formula, symmetry, theory, energy of formation [eV per atom]
niobium chromium silicide (Nb2Cr3Si3), "Amm2, no. 38", r2SCAN, -0.39